{"formula": "MnB4O7", "sg": "Cmcm", "case": "double counting: following, bands: pbesol, kelvin: 600", "xc": "PBEsol+DMFT at 600 K", "percentage of magnetic-ion-derived states at the poorer edge of the DMFT gap Eg, reported as 0 if Eg is zero or set by a wide band [%]": 75}
{"formula": "tetragonal tungsten bronze Nb5Sr3O15", "xc": "PBEsol+DMFT at 600 K", "percentage of magnetic-ion-derived states at the poorer edge of the DMFT gap Eg, reported as 0 if Eg is zero or set by a wide band [%]": 0.00}
{"formula": "LiScMn3Si8B48", "sg": "Pm", "case": "double counting: fixed, kelvin: 600", "xc": "r2SCAN+DMFT at 600 K with a fixed double counting", "percentage of magnetic-ion-derived states at the poorer edge of the DMFT gap Eg, reported as 0 if Eg is zero or set by a wide band [%]": 0.00}
{"formula": "Ni4SeS3", "sg": "P-6m2", "case": "double counting: fixed, bands: r2scan, kelvin: 600", "xc": "r2SCAN+DMFT at 600 K with a fixed double counting", "percentage of magnetic-ion-derived states at the poorer edge of the DMFT gap Eg, reported as 0 if Eg is zero or set by a wide band [%]": 0.00}
{"formula": "hexagonal Cr3Ti3GeSiSb", "sg": "P-6, #174", "case": "double counting: fixed, bands: pbesol, kelvin: 600", "xc": "PBEsol+DMFT at 600 K with a fixed double counting", "percentage of magnetic-ion-derived states at the poorer edge of the DMFT gap Eg, reported as 0 if Eg is zero or set by a wide band [%]": 0.00}
{"formula": "NbMo6S8", "sg": "R-3", "case": "j: 0.1, double counting: fixed, bands: pbesol, kelvin: 600", "xc": "PBEsol+DMFT at 600 K with J = 0.1 eV and a fixed double counting", "percentage of magnetic-ion-derived states at the poorer edge of the DMFT gap Eg, reported as 0 if Eg is zero or set by a wide band [%]": 0.00}
{"formula": "monoclinic V2Sc5MgLiN8", "sg": "P2/m, #10", "xc": "r2SCAN+DMFT at 600 K with a fixed double counting", "percentage of magnetic-ion-derived states at the poorer edge of the DMFT gap Eg, reported as 0 if Eg is zero or set by a wide band [%]": 0.00}
{"formula": "orthorhombic Al6CrTi17", "sg": "Amm2, #38", "case": "double counting: fixed, bands: pbesol, kelvin: 600", "xc": "PBEsol+DMFT at 600 K with a fixed double counting", "percentage of magnetic-ion-derived states at the poorer edge of the DMFT gap Eg, reported as 0 if Eg is zero or set by a wide band [%]": 0.00}
{"formula": "B2 CoFe", "case": "double counting: fixed, bands: r2scan, kelvin: 600", "xc": "r2SCAN+DMFT at 600 K with a fixed double counting", "percentage of magnetic-ion-derived states at the poorer edge of the DMFT gap Eg, reported as 0 if Eg is zero or set by a wide band [%]": 0.00, "average long-lived magnetic moment of the Fe atoms from DMFT [Bohr magnetons]": 2.37}
{"formula": "hexagonal Ta4TiSe2S6", "sg": "P6_3/mmc, #194", "case": "double counting: fixed, bands: pbesol, kelvin: 600", "xc": "PBEsol+DMFT at 600 K with a fixed double counting", "percentage of magnetic-ion-derived states at the poorer edge of the DMFT gap Eg, reported as 0 if Eg is zero or set by a wide band [%]": 0.00}
{"formula": "orthorhombic SnCr2TiZrGe", "sg": "Pmc2_1, #26", "case": "double counting: fixed, bands: pbesol, kelvin: 600", "xc": "PBEsol+DMFT at 600 K with a fixed double counting", "percentage of magnetic-ion-derived states at the poorer edge of the DMFT gap Eg, reported as 0 if Eg is zero or set by a wide band [%]": 0.00}
{"formula": "V5CrGa3N3", "sg": "P31m", "case": "double counting: following, bands: r2scan, kelvin: 600", "xc": "r2SCAN+DMFT at 600 K", "percentage of magnetic-ion-derived states at the poorer edge of the DMFT gap Eg, reported as 0 if Eg is zero or set by a wide band [%]": 0.00}
{"formula": "monoclinic V4CuO10", "sg": "C2/m, #12", "case": "double counting: following, bands: pbesol, kelvin: 600", "xc": "PBEsol+DMFT at 600 K", "percentage of magnetic-ion-derived states at the poorer edge of the DMFT gap Eg, reported as 0 if Eg is zero or set by a wide band [%]": 0.00}
{"formula": "Sc2Fe3Co", "sg": "R-3m", "case": "double counting: fixed, kelvin: 600", "xc": "PBEsol+DMFT at 600 K with a fixed double counting", "percentage of magnetic-ion-derived states at the poorer edge of the DMFT gap Eg, reported as 0 if Eg is zero or set by a wide band [%]": 0.00}
{"formula": "NbFe6Ga5", "sg": "Cmmm", "case": "double counting: fixed, bands: pbesol, kelvin: 600", "xc": "PBEsol+DMFT at 600 K with a fixed double counting", "percentage of magnetic-ion-derived states at the poorer edge of the DMFT gap Eg, reported as 0 if Eg is zero or set by a wide band [%]": 0.00}
{"formula": "FeSi", "sg": "P21/c", "case": "double counting: fixed, bands: pbesol, kelvin: 600", "xc": "PBEsol+DMFT at 600 K with a fixed double counting", "percentage of magnetic-ion-derived states at the poorer edge of the DMFT gap Eg, reported as 0 if Eg is zero or set by a wide band [%]": 0.00}
{"formula": "hexagonal Pd5La", "sg": "P6/mmm, #191", "case": "double counting: fixed, bands: pbesol, kelvin: 600", "xc": "PBEsol+DMFT at 600 K with a fixed double counting", "percentage of magnetic-ion-derived states at the poorer edge of the DMFT gap Eg, reported as 0 if Eg is zero or set by a wide band [%]": 0.00}
{"formula": "rhombohedral NbNaTe2", "sg": "R-3m, #166", "case": "double counting: fixed, bands: pbesol, kelvin: 600", "xc": "PBEsol+DMFT at 600 K with a fixed double counting", "percentage of magnetic-ion-derived states at the poorer edge of the DMFT gap Eg, reported as 0 if Eg is zero or set by a wide band [%]": 0.00}
{"formula": "rhombohedral NbMgO3", "sg": "R3c, #161", "case": "double counting: following, bands: pbesol, kelvin: 600", "xc": "PBEsol+DMFT at 600 K", "percentage of magnetic-ion-derived states at the poorer edge of the DMFT gap Eg, reported as 0 if Eg is zero or set by a wide band [%]": 0.00}
{"formula": "cubic FeMo2Ti", "sg": "F-43m, #216", "case": "double counting: fixed, kelvin: 600", "xc": "PBEsol+DMFT at 600 K with a fixed double counting", "percentage of magnetic-ion-derived states at the poorer edge of the DMFT gap Eg, reported as 0 if Eg is zero or set by a wide band [%]": 0.00}
{"formula": "Fe2Pd3Si", "sg": "P4/mmm", "case": "double counting: fixed, bands: r2scan, kelvin: 600", "xc": "r2SCAN+DMFT at 600 K with a fixed double counting", "percentage of magnetic-ion-derived states at the poorer edge of the DMFT gap Eg, reported as 0 if Eg is zero or set by a wide band [%]": 0.00, "average long-lived magnetic moment of the Fe atoms from DMFT [Bohr magnetons]": 2.75}
{"formula": "orthorhombic CuPd4V2", "sg": "Immm, #71", "case": "double counting: fixed, bands: pbesol, kelvin: 600", "xc": "PBEsol+DMFT at 600 K with a fixed double counting", "percentage of magnetic-ion-derived states at the poorer edge of the DMFT gap Eg, reported as 0 if Eg is zero or set by a wide band [%]": 0.00}
{"formula": "orthorhombic Mn2CaF6", "sg": "Ccce, #68", "case": "double counting: following, bands: r2scan, kelvin: 600", "xc": "r2SCAN+DMFT at 600 K", "percentage of magnetic-ion-derived states at the poorer edge of the DMFT gap Eg, reported as 0 if Eg is zero or set by a wide band [%]": 87}
{"formula": "Ti5Si4", "sg": "Pnma", "xc": "PBEsol+DMFT at 600 K with a fixed double counting", "percentage of magnetic-ion-derived states at the poorer edge of the DMFT gap Eg, reported as 0 if Eg is zero or set by a wide band [%]": 0.00}